PET-OMAD-S+D3(BJ) (machine-learned potential) gives In2Al3GaP3As3 (P1) a cell volume per atom of 22.5 Å³/atom.
MS2 gives A15 W3Si a cell volume per atom of 14.5 Å³/atom.
r2SCAN predicts that Mg3SnSSe3 (Cm) has a cell volume per atom of 21.6 Å³/atom.
LDA gives CsRb2TaS2Se2 (Fmm2) a cell volume per atom of 32.4 Å³/atom.
rVV10 gives In2SSeTe (Cm) a cell volume per atom of 27.5 Å³/atom.
r2SCAN gives Hf2WTiC4 (R3m) a cell volume per atom of 11.3 Å³/atom.
PET-OMat-S (machine-learned potential) predicts that Hf3Fe4In (C2/m) has a cell volume per atom of 15.2 Å³/atom.
PBEsol gives Zr6CuTe2 (P-62m) a cell volume per atom of 20.8 Å³/atom.
PBEsol predicts that Ca3AgGa3Sn2 (P-62m) has a cell volume per atom of 22.8 Å³/atom.
PET-OMat-S (machine-learned potential) predicts that LiLuNiGe (F-43m) has a cell volume per atom of 14.9 Å³/atom.
r2SCAN predicts that SrCaHgAs2 (Cmc2_1) has a cell volume per atom of 26.6 Å³/atom.
PET-OMat-S (machine-learned potential) gives Mg4Au3Ge (C2/m) a cell volume per atom of 18.4 Å³/atom.
LDA predicts that AgSnBi (I4mm) has a cell volume per atom of 24.0 Å³/atom.
PBEsol gives NpOs2Si2 (I4/mmm) a cell volume per atom of 16.2 Å³/atom.
r2SCAN gives Ba5Mg (P4/mmm) a cell volume per atom of 59.0 Å³/atom.
PBEsol predicts that Ag2Ga2S3O (C2) has a cell volume per atom of 18.7 Å³/atom.
SevenNet-l3i5 (machine-learned potential) predicts that RhPt3 (R-3m) has a cell volume per atom of 15.6 Å³/atom.
PBEsol gives Ra2Na3AgSi2S8 (P2) a cell volume per atom of 24.1 Å³/atom.
r2SCAN predicts that Na2LiRh3S6 (R-3) has a cell volume per atom of 17.2 Å³/atom.
PBEsol gives Sc6Zn4CdSi (Cmmm) a cell volume per atom of 18.3 Å³/atom.
r2SCAN gives Ge10SnSi3C2 (Cm) a cell volume per atom of 19.7 Å³/atom.
HSE06 predicts that RbPbTlBr6 (P312) has a cell volume per atom of 41.5 Å³/atom.
r2SCAN+D3(BJ) predicts that Si4SOSe6 (Cm) has a cell volume per atom of 26.2 Å³/atom.
MACE-MPA-0 (machine-learned potential) gives Zr4Zn2ON (Amm2) a cell volume per atom of 15.8 Å³/atom.